Simulation summary

- one Ne atom on free-standing monolayer 1H-MoS₂ with a double S vacancy spanning both faces at minimum separation: r2SCAN+rVV10 (remark: r2SCAN+rVV10 missed its lab check on the few such cases measured) physisorption energy (negative if bound) -0.085 eV
- S adsorbed on Nb(110), sulfur in the energetically favored site, area density 1.6 nm⁻²: BEEF-vdW on rescaled rev-vdW-DF2 geometries (remark: the same calculation in rev-vdW-DF2 missed its lab check on pure metals) S adsorption energy E_ads referenced to gas-phase H₂S minus H₂ (negative values are exothermic) -3.21 eV
- F_ad on CoSi(100) (mixed Co/Si termination), fluorine in the energetically favored site, area density 1.3 nm⁻²: r2SCAN+rVV10 on rescaled rev-vdW-DF2 geometries (remark: the same calculation in rev-vdW-DF2 missed its lab check on pure metals; the slab may have a lower magnetic state; the clean slab may be magnetic) E_ads(F) with μ_F = E(HF, g) − ½ E(H₂, g), negative if exothermic -1.30 eV